Cu3Au-type Ir3Nb (at a pressure of 2 GPa) was studied in GGA-PBEsol, where its min. optical phonon freq. at Γ (imag. as negative) equals 143.3 1/cm. Within PET-MAD-S 1.6 (machine-learned potential), CuHfSc in I4mm is found to have a min. optical phonon freq. at Γ (imag. as negative) of 130.3 1/cm.